DFT results

With HISS, we obtain for a Ga dangling bond (backed by two As and one O) near the interface of Al2O3 on cation-terminated In0.5Ga0.5As(001) (0.5 Å into the In0.5Ga0.5As from interface 1, the upper cation-terminated (001) face of In0.5Ga0.5As against Al2O3, total charge 0, reaction: among the atoms of Ga• + NH3, a step that breaks N-H and forms Ga-H and Al-O) (remark: one path at one site in one model; an end point may not be fully relaxed; the path dips below its end; the products have a lower arrangement; not checked against measurements) an energy of the final state relative to the neutral dangling bond alone and NH3 in the gas of 1.17 eV.

Calculations on Si dangling bond back-bonded to two Si and one O near the HfO<sub>2</sub>/Si(001) interface (0.4 Å into the Si from interface 1, the upper (001) face of Si against HfO2, total charge 0, reaction: Si• + NH3 → Si-NH2 + H) with r²SCAN (remark: one path at one site in one model; the bonds that change differ from those named; the released atom ends up bonded, not free; the products have a lower arrangement; not checked against measurements) yield an energy of the final state relative to the neutral dangling bond alone and NH3 in the gas of 0.15 eV.